* an isolated pair of neutral Cr and Tl atoms, lowest electronic state found, head-on collision, by centre-of-mass energy: scalar-relativistic MP2 (remark: not checked against measurements; lacks spin-orbit coupling, which matters here) distance of closest approach (at 1 eV) 2.134 Å, distance of closest approach (at 3 eV) 1.978 Å, distance of closest approach (at 10 eV) 1.722 Å, distance of closest approach (at 100 eV) 1.145 Å
* wurtzite GaN, (V(Ga)–As(N)) defect complex, charge -2, spin 1/2, about Cs symmetry, nucleus: Ga with 4 N at 1.87 to 1.98 Å, 3.09 Å from the atom with the most spin, mean of 3 alike: r2SCAN on HSE06 geometries quadrupole coupling eQVzz/h of ⁶⁹Ga -23.8 MHz, net spin on the atom (in its Voronoi cell) -0.002 electrons
* diamond cubic Si, Tiᵢ center, charge +2, spin 1, about C3v symmetry, nucleus: Si with 4 Si at 2.36 to 2.47 Å and 1 Ti at 2.74 Å, 2.74 Å from the atom with the most spin, mean of 3 alike: r2SCAN on HSE06 geometries net spin on the atom (in its Voronoi cell) 0.059 electrons
* gas-phase dissociative electron attachment e⁻ + Si(allyl)(OMe)3 → Si(OMe)3⁻ + allyl: ωB97M-V//ωB97X-D3(BJ) (remark: not checked against measurements) thermochemical threshold energy at 0 K 1.99 eV
* 2-cation-layer free-standing (100) slab of α-PbO₂-structured TiO₂ (Pbcn), bare slab, Miller indices for a 4.5 × 5.5 × 4.9 Å cell: PBEsol on r2SCAN+rVV10 geometries (remark: not checked against measurements; the film left that phase as it relaxed, and what it became depends on the search) excess energy per surface area (mean of both faces, relative to the crystal) 1.198 J/m², magnitude of the difference between its faces' vacuum levels 0.00 eV
* gaseous OCH2CF3, name: 2,2,2-trifluoroethoxyl radical: binary-encounter-Bethe (BEB) theory on Hartree-Fock orbitals with an ωB97M-V threshold (remark: not checked against measurements) electron energy at the peak of the ionization cross section 114 eV
* a-Ga-Zn-O (cation ratio Ga:Zn = 1:1), Ga atom (neighbours O at 1.83, 1.83 and 1.84 Å; H at 1.63 Å; nearest metal Ga at 2.79 Å; 1.63 Å from the defect) at an O vacancy holding one H (charge +1; as H on metal; the missing O was bonded to 2 Ga and 2 Zn; nearest metals Ga at 1.8 Å, Zn at 2.0 Å, Ga at 2.5 Å, Zn at 2.7 Å and Zn at 2.9 Å): HSE06 ΔSCF on r2SCAN geometries (remark: not checked against measurements; a learned potential made the glass; without the cell's charged background, about 0.2 eV higher per unit of positive charge) core-level Ga 2p binding-energy shift (relative to its element's mean in the defect-free film) 0.05 eV
* adlayer of NiCp on Al/Ni-terminated NiAl(110), periodic surface cell of 0.94 square nanometres: rev-vdW-DF2 work function (1.1 per nm²) 4.39 eV, mean Bader charge per adsorbate (1.1 per nm²) -0.62 e, work function (2.1 per nm²) 4.28 eV, mean Bader charge per adsorbate (2.1 per nm²) -0.59 e, work function (3.2 per nm²) 4.27 eV, mean Bader charge per adsorbate (3.2 per nm²) -0.68 e
* adsorbed SiF₂ on amorphous SiO₂ at an OH coverage of 4.1 groups per nm², undissociated, 0.69 molecules/nm²: ωB97M-V//r2SCAN+rVV10 (remark: the same calculation in r2SCAN+rVV10 missed its lab check; one small patch, and a learned potential made the glass; the surface is metastable, as it has a lower form; at best metastable, as a reacted form is lower in r2SCAN+rVV10) adsorption energy (negative if bound) -0.74 eV
* the gas-phase reaction BiH2(NHMe) → BiH3 + HN=CH2: r2SCAN-D4//PBE0-D3(BJ) (remark: not checked against measurements) reaction enthalpy at 298 K 84.3 kJ/mol
* Ge-substituted rutile TiO₂ (1 Ge_Ti per 8-f.u. cell), (101) film coherently strained to RuO₂, space group P-1, ideal rutile axes, single domain, T = 0 K, constant strain: r2SCAN+rVV10 with PBEsol's Born charges and ε∞ (remark: this method missed its lab check; undoped rutile TiO2 comes out much too soft) mean static permittivity 128, static permittivity normal to the film 147, static permittivity along a 138, static permittivity along b 109, static permittivity along c 138
* gas-phase reaction CrO2(OtBu)2 → CrO2(OtBu) + OtBu: ωB97M-V//PBE0-D3(BJ) (remark: not checked against measurements; unsure, as CCSD(T) disagrees) bond dissociation enthalpy at 298 K 282.1 kJ/mol, Gibbs energy of reaction at 298 K and 1 bar 216 kJ/mol, Gibbs energy of reaction at 500 K and 1 bar 170 kJ/mol, Gibbs energy of reaction at 700 K and 1 bar 124 kJ/mol
* OH⁻ + SnH₃ fragmentation channel in DEA to gaseous SnH₃(OH): PBE0-D3(BJ)//ωB97X-D3(BJ) (remark: not checked against measurements) thermochemical threshold energy at 0 K 2.12 eV
* an α-In2Se3-type monolayer of Ga2S3, at +2% biaxial strain, relaxed from a polar start, fourfold metal below and sixfold above: PBEsol (remark: not checked against measurements) calculated band gap 1.6 eV
* amorphous oxide with a metal composition of In:Ga:Zn = 2:1:1, In atom (bonded to 5 O; to 6 O without the defect; 3.76 Å from the defect) at an O vacancy (charge +2; the missing O was bonded to 2 In and 1 Ga; nearest metals In at 2.3 Å, Ga at 2.4 Å, In at 2.4 Å, In at 2.7 Å and Ga at 3.5 Å): LAK on r2SCAN geometries (remark: such values missed their lab check, which had only other elements; a learned potential made the glass; includes a lasting rearrangement of the glass) quadrupole coupling C_Q of ¹¹⁵In 248 MHz
* γ-Nb₄N₃ in I4/mmm, no. 139, r2SCAN lattice parameters and atomic positions: PBEsol mean Fermi velocity 6.28 ×10⁵ m/s
* first intermediate of Si-N bond cleavage by H₂SO₄ in the silicon nitride cluster model SiF₃-NHSiH₃ in water, 3 further explicit waters, etchant at 1 mol/L, its parts already together, associative path; at this point: adduct: ωB97M-V/SMD//B3LYP-D4 Si-N Wiberg bond order (bond to the leaving group) 0.81, intrinsic atomic orbital charge on the central Si 1.97 e, intrinsic atomic orbital charge on the leaving N -1.20 e, Si-O Wiberg bond order (new bond) 0.39
* diamond-cubic Ge in Fd-3m, Ru on Ge's site, net spin 0 μB at charge 0 and 1 μB at charge -1: DD-r2SCAN (remark: one charge would lose its carrier to a band; such values missed their lab check) relaxation energy (charge 0, from the geometry of charge -1) 0.09 eV, Huang Rhys factor (charge 0, from the geometry of charge -1) 7.4, effective phonon energy (charge 0, along the 0/-1 configuration coordinate) 12 meV, relaxation energy (charge -1, from the geometry of charge 0) 0.01 eV, Huang Rhys factor (charge -1, from the geometry of charge 0) 1.3, effective phonon energy (charge -1, along the 0/-1 configuration coordinate) 11 meV
* gas-phase DEA reaction AsH(CF₃) + e⁻ → As(CF₃) + H⁻: B2GP-PLYP-D3(BJ)//ωB97X-D3(BJ) (remark: not checked against measurements) thermochemical threshold energy at 0 K 2.35 eV
* 5-layer stack of BN in Ab Bc Ab Ba Cb stacking, site order: bottom to top, uppercase = anion: r2SCAN+rVV10 (remark: not checked against measurements) valence band maximum relative to the vacuum above (at K) -6.093 eV, share of the valence band maximum on layer 1 from the bottom 0.00 %, share of the valence band maximum on layer 2 from the bottom 0.00 %, share of the valence band maximum on layer 3 from the bottom 0.00 %, share of the valence band maximum on layer 4 from the bottom 0.00 %, share of the valence band maximum on layer 5 from the bottom 100 %
* heavily doped Ge (Fd-3m) with Tl substituting for 0.781% of the host atoms (3.4×10²⁰ cm⁻³), neutral dopants arranged periodically, fixed undoped r2SCAN cell, without spin-orbit interaction, Ec evaluated at L: TASK on r2SCAN geometries (remark: not checked against measurements) number of free holes per dopant 1
* FSG dielectric (SiOF) with [F] = 7 at.% (Si₃₆F₈O₆₈), reaction Si-F + NH3 → Si-NH2 + HF of one molecule with one Si-F bond, at one 1.58 Å bond picked for a low transition state, with the attacked Si bonded to F at 1.58, O at 1.60, O at 1.61 and O at 1.62 Å, and the leaving F to Si at 1.58 Å, the 2nd of 2 such: PBE0-D3(BJ) on r2SCAN+rVV10 geometries (remark: the glass is a bond-switching model) calculated gap of the cell at Γ (before the molecule comes) 8.45 eV, calculated gap of the cell at Γ (with the molecule beside it, before it reacts) 8.04 eV, calculated gap of the cell at Γ (in the product) 6.89 eV
* gas-phase dissociative ionization e⁻ + Hdmap → CH3CH(CH2)OH⁺ (rearranged) + NMe2 + 2 e⁻, parent molecule: 1-dimethylamino-2-propanol: PBE0-D3(BJ)//ωB97X-D3(BJ) thermochemical threshold energy at 0 K 9.03 eV
* layered Ruddlesden-Popper perovskite Sr₃Sn₂O₇, stress-free, space group Cmc21, the ideal Ruddlesden-Popper cell's axes a ≤ b, single domain at 0 K and fixed strain: r2SCAN+rVV10 with PBEsol's Born charges and ε∞ (remark: not checked against measurements) permittivity between fields of ±1 MV/cm (along b) 17.6, polarization induced by 1 MV/cm (along b, in the stiffer sense) 1.46 μC/cm², energy density stored at 1 MV/cm (along b, in the stiffer sense) 0.73 J/cm³, polarization induced by 1 MV/cm (along b, in the softer sense) 1.48 μC/cm², energy density stored at 1 MV/cm (along b, in the softer sense) 0.75 J/cm³